DFT results

crystal & space group & case & method & result \\
\hline
W$_{2}$NiMg$_{2}$TeO$_{12}$ & #13 & (010) surface plane & r2SCAN & γ$_{surf}$ 0.82 J m⁻² \\
zircon-type VPrO$_{4}$ & - & ion: H, by: interstitial, directions: 3 & r2SCAN (on a learned potential's structures, which DFT didn't relax again where its forces were small, with any size correction from that potential's own relaxations) & 3D percolation barrier for interstitial H migration 0.52 eV \\
ZrSiSe & #139 & - & r2SCAN & net magnetic moment μ 0.00 μB/atom \\
Sr3LaSbTe3 & P4/mmm & (100) surface & r2SCAN+rVV10 & γ$_{surf}$ 0.47 J m⁻² \\